Within B3LYP-D4/C-PCM with no outer waters, aqueous [TiF4(H2O)2] (octahedral, singlet) is found to have a r(O–H) for the most positive H of 0.972 angstrom, an E_ZPE of 151.1 kJ/mol and a number of atoms directly bonded to the titanium atom of 6.